Computed values

| crystal | symmetry | method | magnetization M [μB/atom] |
|---|---|---|---|
| Zr6RuSn2 | P-62m, #189 | r2SCAN meta-GGA | 0.00 |